{"compound": "Fe4RhPt intermetallic", "space_group": "F-43m, No. 216", "method": "r2SCAN meta-GGA", "sizes of spin moments (with spin-orbit coupling, Fe) [μB]": 2.88, "sizes of spin moments (with spin-orbit coupling, Rh) [μB]": 0.74, "sizes of spin moments (with spin-orbit coupling, Pt) [μB]": 0.37, "net spin moment (with spin-orbit coupling) [μB per formula unit]": 12.17}
{"compound": "vanadium manganese germanide V3Mn4Ge", "space_group": "Pmmm, No. 47", "method": "r2SCAN meta-GGA", "electrons per atom (filled shells, V 3d)": 3.9, "band centre from the Fermi level (filled shells, V 3d) [eV]": -1.94, "electrons per atom (filled shells, Mn 3d)": 5.8, "band centre from the Fermi level (filled shells, Mn 3d) [eV]": -2.67, "electrons per atom (filled shells, Ge 4s)": 1.5, "band centre from the Fermi level (filled shells, Ge 4s) [eV]": -9.59}
{"compound": "potassium lead manganese chloride K3PbMn2Cl9", "space_group": "P-3m1, No. 164", "method": "r2SCAN+U+rVV10 shifted to the HSE06 gap", "onset of direct absorption at 1 per μm [eV]": 4.65, "calculated onset above band gap [eV]": 0.08, "onset of direct absorption at 10 per μm [eV]": 4.76, "direct absorption at 589 nm [per μm]": 0.00, "efficiency of an ideal solar cell 0.5 μm thick by direct absorption [%]": 0.0}
{"compound": "Co2Mn3Ti(PO4)6", "space_group": "P1, No. 1", "method": "HSE06 hybrid DFT", "sizes of the largest moments within atomic spheres (Mn) [μB]": 3.31, "sizes of the largest moments within atomic spheres (Co) [μB]": 2.65}
{"compound": "Sr2AgGa2 intermetallic", "space_group": "Amm2, No. 38", "method": "r2SCAN meta-GGA", "interband ε2 (0.5 eV)": 44, "interband ε2 (0.75 eV)": 41, "interband ε2 (1 eV)": 36, "interband ε2 (1.25 eV)": 24, "interband ε2 (1.5 eV)": 14, "interband ε2 (2 eV)": 8.3}
{"compound": "Mn3Cr3O8", "space_group": "C2/m", "method": "r2SCAN+U", "volume [Å³/atom]": 11}
{"compound": "potassium gold selenide KAuSe5", "space_group": "Ibam, No. 72", "method": "r2SCAN+rVV10 shifted to the HSE06 gap", "refractive index at long wavelengths": 2.70, "electronic permittivity": 7.27, "refractive index at 589 nm": 3.38, "birefringence at long wavelengths": 0.443, "birefringence at 589 nm": 0.923, "onset of direct absorption at 1 per μm [eV]": 1.90}
{"compound": "NaCu2NpCl8", "space_group": "P-1", "method": "r2SCAN+rVV10", "energy of formation [eV/atom]": -1.6}